First-principles data

| formula | space group | system | theory | remark | ²⁷Al principal hyperfine constant Aii (smallest in magnitude) [MHz] | ²⁷Al principal hyperfine constant Aii (middle in magnitude) [MHz] | aluminum-27 A-tensor principal value with the largest magnitude [MHz] |
|---|---|---|---|---|---|---|---|
| wurtzite aluminium nitride | P6₃mc | ruthenium substituting for aluminum, charge +2, spin 1/2, about Cs symmetry, nucleus: Al with 4 N at 1.86 to 1.96 Å, 3.05 Å from the atom with the most spin, mean of 2 alike | HSE06 | the isotropic part lacks core polarization | 3.04 | 3.32 | 6.41 |
| sapphire (aluminium oxide) | - | tantalum interstitial, charge +1, spin 1, about S6 symmetry, nucleus: Al with 6 O at 1.82 to 2.01 Å, 2.87 Å from the atom with the most spin, mean of 6 alike | HSE06 | the isotropic part lacks core polarization | 1.40 | 1.54 | 3.42 |